Simulation summary

compound & system & functional & remark & bulk energy of the parent phase with respect to monoclinic P21/c bulk [meV per cation] \\
\hline
polar o-phase (Pca21) ZrO$_{2}$ (001) film with 6 layers of metal ions and vacuum on both sides & polar axis [001], 1 × (O → NH) per side per 27 Å², surfaces named by the polarization before relaxation & r²SCAN+rVV10 & not checked against measurements & 34.8 \\
a free-standing (110) film of 6 cation layers cut from tetragonal (P42/nmc) HfO2 & indexed on a 3.6 × 3.6 × 5.2 Å cell, with 1 NH3 taken up on each face per 26 Å² cell & LDA on r²SCAN+rVV10 geometries & not checked against measurements & 114.6 \\
free-standing Hf$_{0.5}$Zr$_{0.5}$O$_{2}$ slab (parent phase: monoclinic P21/c, orientation: (110), cation layers: 3) & interleaved Hf and Zr atomic planes, adsorbate-free & r²SCAN+rVV10 & not checked against measurements & 0.4 \\